First-principles data

Calculations on the reaction of adsorbed NiCl<sub>2</sub> with adsorbed Al to form adsorbed AlCl and adsorbed NiCl on Al/Ni-terminated NiAl(110) with harmonic transition-state theory on optB88-vdW//rev-vdW-DF2 (remark: the same calculation in rev-vdW-DF2 missed its lab check on barriers; a lower minimum lies just before the saddle) yield a log10 of the forward rate constant in s⁻¹ (200 °C, per site at unit coverages) of 11.4, a log10 of the forward rate constant in s⁻¹ (300 °C, per site at unit coverages) of 11.6 and a log10 of the forward rate constant in s⁻¹ (400 °C, per site at unit coverages) of 11.7.
With LAK on r2SCAN geometries, we obtain for an O atom (bonded to 3 In and 1 Zn at 2.07 to 2.20 Å) in amorphous In-Zn oxide (In:Zn = 5:1) (defect-free, quenched sample 1) (remark: such values missed their lab check; a learned potential made the glass) a quadrupole coupling C_Q of ¹⁷O of 3.86 MHz.
With r2SCAN+rVV10, we obtain for a free-standing (101) film of 5 cation layers cut from monoclinic (P21/c) HfO2 (bare) (remark: not checked against measurements) a mean bond length of O bound to 2 cations (at the face with the lower vacuum level) of 1.98 Å, a mean Bader charge of O bound to 2 cations (at the face with the lower vacuum level) of -1.26 e, a mean bond length of O bound to 3 cations (at the face with the lower vacuum level) of 2.11 Å, a mean Bader charge of O bound to 3 cations (at the face with the lower vacuum level) of -1.31 e, a mean bond length of O bound to 4 cations (at the face with the lower vacuum level) of 2.17 Å and a mean Bader charge of O bound to 4 cations (at the face with the lower vacuum level) of -1.35 e.
With r2SCAN+rVV10, we obtain for the reaction MoCl5 → MoCl4* + Cl* at a full inhibitor layer of hexafluoroacetylacetone (enol) (bound by Hhfac → C5HO2F6* + ½ H2; 2.0 per nm²), less one molecule per cell, on bare W(110) surface (1.48 nm² cell) (remark: not checked against measurements) a reaction energy (from the separated reactants to the adsorbed products) of -6.28 eV.
With transition-state theory on optB88-vdW//r2SCAN+rVV10, we obtain for the reaction Ru(cymene)(chd) → C16H21Ru* + H* (by C-H scission; Ru(cymene)(chd) = (1,3-cyclohexadiene)(p-cymene)ruthenium) at a full inhibitor layer of (dimethylamino)trimethylsilane (bound by SiMe3(NMe2) → SiC5H14N* + ½ H2; 1.9 per nm²) on bare Ru(0001) surface (1.57 nm² cell, gas at 10 Pa) (remark: not checked against measurements; the inhibitors move aside, over an unknown barrier; with estimated vibrations) a Arrhenius activation energy of the reaction from the adsorbed state (250 °C) of 1.52 eV, a log10 of the rate constant of the reaction from the adsorbed state in s⁻¹ (250 °C) of -2.3, a log10 of the reverse rate constant in s⁻¹ (250 °C) of 11.6 and a log10 of the reaction probability per collision (250 °C) of -15.1.
With r2SCAN, we obtain for an O atom (bonded to 3 Ga; 3.11 Å from the defect) at an O vacancy holding one H (charge +1; as H on metal; the missing O was bonded to 3 Ga; nearest metals Ga at 1.8 Å, Ga at 1.8 Å, Ga at 2.6 Å, Ga at 3.1 Å and Ga at 3.4 Å) in amorphous Ga<sub>2</sub>O<sub>3</sub> (remark: not checked against measurements; a learned potential made the glass; without the cell's charged background, about 0.2 eV higher per unit of positive charge; with the core hole its sign may differ) an initial-state O 1s binding-energy shift (relative to its element's mean in the defect-free film) of 0.20 eV and an initial-state O 1s binding-energy shift (relative to the same atom without the defect) of 0.07 eV.
With LAK on r2SCAN geometries, we obtain for a Ga atom (neighbours O at 1.82, 1.83, 1.83 and 1.90 Å; nearest metal Zn at 2.97 Å; 4.44 Å from the defect) at an O vacancy (charge +1; the missing O was bonded to 1 In and 3 Zn; nearest metals In at 1.6 Å, Zn at 1.9 Å, Zn at 2.3 Å, Zn at 2.4 Å and Ga at 3.6 Å) in amorphous InGaZnO4 (cooled at 270 K/ps) (remark: a learned potential made the glass; this form is never the stable one in HSE06) a net s spin on the atom (in its PAW sphere) of 0.004 electrons, a net p spin on the atom (in its PAW sphere) of 0.007 electrons and a net d spin on the atom (in its PAW sphere) of 0.001 electrons.
Calculations on silicon at the coincidence-lattice interface of rhodium (111) with the tantalum-terminated (0001) face of WC-type TaN (one solute atom per 1.00 nm², matched at 16:13 surface cells, rotated by 13.9°, TaN strained by 1.5% and 1.5%) with RPBE (remark: not checked against measurements; an idealized interface, with no sites tried inside the TaN) yield a segregation energy from a substitutional site in bulk Rh (negative if bound) (most stable site) of -0.02 eV.
With r2SCAN+rVV10//rev-vdW-DF2, we obtain for decomposition of adsorbed Mo(CH<sub>2</sub>CHCH<sub>2</sub>)(CO)<sub>2</sub> to adsorbed Mo(CH<sub>2</sub>CHCH<sub>2</sub>)(CO) and adsorbed CO on the Mo(321) surface (remark: this method puts whole depositions too far uphill) a reaction energy (each species adsorbed separately) of 0.00 eV.
Calculations on an F atom (in F5Mo; bonded to Mo; F-Mo 1.81 Å; one of 2 alike) of reacted MoF6 (split into F5Mo (on O and Ti) and F (on Ti)) on clean (101) face of TiO<sub>2</sub> in the anatase structure (coverage 0.86 per nm²) with r2SCAN on r2SCAN+rVV10 geometries (remark: other products may be lower; less sure, as electrons probably drifted into a level that the hole pulls down) yield a Bader charge of F (with the core hole, counting its charge) of 0.07 e and an adsorbate's gain of Bader electrons with the core hole (which overstates the charge transfer) of 0.34.
With PBE0-D3(BJ)//ωB97X-D3(BJ), we obtain for the reactant complex of the gas-phase reaction Si(CH3)3(N(CH3)2) + Si(OH)(OSiH3)3 → Si(CH3)3(OSi(OSiH3)3) + HN(CH3)2 (singlet; second reactant: a molecular model of a lone silanol; surface modeled: silica) (remark: not checked against measurements) an enthalpy at 298 K relative to the separated reactants of -55.3 kJ/mol.
Calculations on BCl<sub>2</sub>I → BCl<sub>2</sub> + I (gas phase) with B2GP-PLYP-D3(BJ)//ωB97X-D3(BJ) (remark: not checked against measurements) yield a bond dissociation energy at 0 K of 3.38 eV.
Calculations on an In atom (with a share of the trapped electrons; neighbours O at 2.11, 2.16 and 2.19 Å; nearest metal In at 2.77 Å; 4.14 Å from the defect) at interstitial H (charge -1; as a hydroxyl; nearest metals In at 2.4 Å, In at 2.5 Å, In at 2.6 Å, Ga at 2.9 Å and In at 2.9 Å) in In-Ga-O in the amorphous phase (In:Ga at. ratio 3:1) with r2SCAN (remark: not checked against measurements; a learned potential made the glass; it may ionize in a larger cell; metals trap two of the electrons, and in HSE06 such forms are almost never as stable as charge +1; without the cell's charged background, about 0.2 eV higher per unit of positive charge; with the core hole its sign may differ) yield an initial-state In 1s binding-energy shift (relative to its element's mean in the defect-free film) of 0.04 eV and an initial-state In 1s binding-energy shift (relative to the same atom without the defect) of -0.15 eV.
Calculations on a Si atom (bonded to 4 O at 1.58 to 1.71 Å; 2.6 Å from the defect's centre; 0.1 Å into the amorphous Al2O3 from the interface) at an O vacancy (charge +2; 0.5 Å into the amorphous SiO2 from the interface) in a stack of bilayer of a-Al<sub>2</sub>O<sub>3</sub> on top of a-SiO<sub>2</sub> with r2SCAN ΔSCF on HSE06 geometries (remark: atoms' shifts narrowly missed their lab check; one small model of the interface; the frozen core made Si's shifts 12% too large in test molecules; includes this model's interface dipole) yield a core-level Si 2p binding-energy shift (relative to the mean line inside the amorphous SiO2 without the defect) of 1.70 eV.
Calculations on an O atom (bonded to 1 In, 1 Ga and 1 Zn; 3.02 Å from the defect) at interstitial H (charge -1; as H on metal; nearest metals Zn at 1.7 Å, Zn at 1.8 Å, Ga at 2.2 Å, Zn at 2.9 Å and Zn at 3.1 Å) in amorphous InGaZnO_x (In/Ga/Zn molar ratio 1/1/2) with r2SCAN (remark: not checked against measurements; a learned potential made the glass; usually not the lowest form at this charge; includes a lasting rearrangement of the glass; without the cell's charged background, about 0.2 eV higher per unit of positive charge; with the core hole its sign may differ) yield an initial-state O 1s binding-energy shift (relative to its element's mean in the defect-free film) of -0.65 eV and an initial-state O 1s binding-energy shift (relative to the same atom without the defect) of 0.08 eV.
With PBE0-D3(BJ)//ωB97X-D3(BJ), we obtain for the gas-phase ion-pair formation e⁻ + SbF → Sb⁺ + F⁻ + e⁻ (remark: not checked against measurements; an atom's spin-orbit lowering may be too small) a thermochemical threshold energy at 0 K of 9.59 eV.
Calculations on the gas-phase ion-pair dissociation e⁻ + CFClI → CFI⁺ + Cl⁻ + e⁻ with B2GP-PLYP-D3(BJ)//ωB97X-D3(BJ) (remark: not checked against measurements) yield a thermochemical threshold energy at 0 K of 8.43 eV.
With HSE06 ΔSCF on r2SCAN+rVV10 geometries, we obtain for an S atom (in C2H5S; bonded to C, and to La of the surface; accepting 4 H bonds from O) of reacted EtSH (split into C2H5S (on La) and H (on O)) on hydroxylated hexagonal La2O3(0001), with 10.0 OH per nm² (coverage 0.83 per nm²) (remark: its lab check passed, but had no case like this; one of several forms of this termination; the surface is metastable, as it has a lower form; other products may be lower; a little less sure, as it converged slowly) a core-level S 2p3/2 binding energy (from the vacuum level of the adsorbate-free surface, calibrated to one measured line) of 164.85 eV.
Calculations on an In atom (bonded to 5 O; 3.12 Å from the defect) at interstitial H (charge -1; as H on metal; nearest metals In at 1.7 Å, In at 3.1 Å, In at 3.2 Å, Ga at 3.4 Å and Ga at 3.5 Å) in amorphous InGaZnO_x (In/Ga/Zn molar ratio 2/2/1) with r2SCAN (remark: not checked against measurements; a learned potential made the glass; usually not the lowest form at this charge; includes a lasting rearrangement of the glass; without the cell's charged background, about 0.2 eV higher per unit of positive charge; with the core hole its sign may differ) yield an initial-state In 1s binding-energy shift (relative to its element's mean in the defect-free film) of -0.01 eV and an initial-state In 1s binding-energy shift (relative to the same atom without the defect) of 0.04 eV.
With PBE0-D3(BJ)//ωB97X-D3(BJ), we obtain for dissociative electron attachment to gas-phase Pt(O<sub>2</sub>CH) giving O<sub>2</sub>CH⁻ and Pt (remark: not checked against measurements; a ground state's spin is unsure) a thermochemical threshold energy at 0 K of -0.42 eV.
Calculations on GaN (P63mc) with Se on 2.78% of the N sites (1.2×10²¹ cm⁻³) (periodic array of neutral dopants, at the undoped r2SCAN lattice, no spin-orbit coupling) with TASK on r2SCAN geometries (remark: not checked against measurements) yield a Fermi level above the conduction band edge (undoped host with as many electrons in jellium) of 1.334 eV.
With rev-vdW-DF2, we obtain for adsorbed layer of B atoms on Ni(111) (0.85 nm² cell) (remark: the surface itself rearranges) a work function (7.1 per nm²) of 4.89 eV and a mean Bader charge per adsorbate (7.1 per nm²) of -0.08 e.
Calculations on a 2-atom Au cluster on bare NiSi(010), in the setting Pnma, whose b is the shortest axis (lowest form found, including any reaction with the surface) with RPBE (remark: the same calculation in r2SCAN+rVV10 missed its lab check; may include a change of the surface itself; it reacts with the surface, and a lower structure may well be missing; the thin slab distorts; the surface is metastable, as it has a lower form) yield a binding energy per atom against isolated adatoms (positive if bound) of -0.03 eV, an energy per atom relative to the bulk metal of -0.52 eV and a binding energy per atom against free atoms (positive if bound) of 2.97 eV.
With HSE06-D3(BJ)//r2SCAN+rVV10, we obtain for the reaction Si2H6(g) → Si2H5* + H* (dissociative adsorption) at the two atoms of one dimer (bare Si and bare Si) on clean Si<sub>0.5</sub>Ge<sub>0.5</sub>(001)-(2×1) surface (2.46 nm² cell) (remark: not checked against measurements; one random arrangement of the alloy) an adsorption energy before reaction (negative if bound) of -0.83 eV and a reaction energy (from the separated reactants to the product) of -2.58 eV.
Calculations on an isolated pair of neutral F and Tc atoms (lowest electronic state found, spin-unrestricted) with scalar-relativistic Hartree-Fock (remark: unlike r2SCAN's) yield a net number of unpaired spins (0.6 Å apart) of 2, a net number of unpaired spins (0.7 Å apart) of 2 and a net number of unpaired spins (1.6 Å apart) of 6.
Calculations on the gas-phase DEA pathway from Pt(PF<sub>3</sub>)<sub>2</sub> to the fragment anion PF<sub>3</sub>⁻ and its neutral counterpart Pt(PF<sub>3</sub>) with PBE0-D3(BJ)//ωB97X-D3(BJ) (remark: not checked against measurements) yield a thermochemical threshold energy at 0 K of 2.17 eV.
Calculations on gaseous SiH(SiH3)2 (name: hydridobis(silyl)silicon) with ωB97M-V without VV10//ωB97X-D3(BJ) yield a dipole moment of 0.08 D.
With r2SCAN, we obtain for an extra Si atom in amorphous Ta75Si25 (relaxed from the largest voids, mean over sites) (remark: not checked against measurements; a learned potential made the glass) a solution energy (against bulk Si) of 0.04 eV.
Calculations on one Sr atom on free-standing pristine monolayer 1T-PtSe2 with RPBE on r2SCAN+rVV10 geometries (remark: the same calculation in r2SCAN+rVV10 missed its lab check) yield a binding energy (at its deepest site, against the free atom, positive if bound) of 1.71 eV.
With rev-vdW-DF2//r2SCAN+rVV10, we obtain for the reaction O-H* + O-SiHCl2* → (O)2SiHCl* + HCl (later ligand exchange; following O-H* + SiHCl3 → O-SiHCl2* + HCl; the grafted Si is bonded to one O of the surface) on amorphous SiO2 with 4.1 OH per nm² (1.45 nm² cell) (remark: r2SCAN+rVV10 missed its lab check on barriers; one patch of a glass that a learned potential made) an activation barrier of 1.03 eV, a reverse barrier (from the adsorbed products) of 1.05 eV and an overall barrier (largest rise from any state to a later one, desorption included) of 1.03 eV.
Calculations on the gas-phase dissociative ionization e⁻ + W(CO)4(CNMe) → W(CO)3(CNMe) + CO⁺ + 2 e⁻ (CNMe: methyl isocyanide) with r2SCAN-D4//ωB97X-D3(BJ) (remark: not checked against measurements) yield a thermochemical threshold energy at 0 K of 15.92 eV.
With r2SCAN+rVV10//rev-vdW-DF2, we obtain for a Me-amd adlayer on Co(0001) (1.33 nm² cell, Me-amd: N,N'-dimethylacetamidinate) (remark: not checked against measurements; its magnetic state may differ from rev-vdW-DF2's) a mean formation energy per adsorbate (2.3 per nm², against CH4(g), NH3(g) and H2(g)) of 3.60 eV, a mean formation energy per adsorbate (3.0 per nm², against CH4(g), NH3(g) and H2(g)) of 3.66 eV and a mean formation energy per adsorbate (3.8 per nm², against CH4(g), NH3(g) and H2(g)) of 3.92 eV.